DFT (PBE) run on orthorhombic VRb7As4 (space group Pmn2_1) finished: enthalpy of formation = -0.4 eV/atom